DFT results

We ran r2SCAN+D3(BJ) on monoclinic C2MgN2Se2 (P2_1/c, #14) (at 4.5 GPa) (remark: doubtful) and found that its effective mass of electrons is 1.08 m₀. We ran DFT (r2SCAN) on cubic YGaCl6 (Fm-3m, #225) and found that its effective mass of electrons is 0.46 m₀.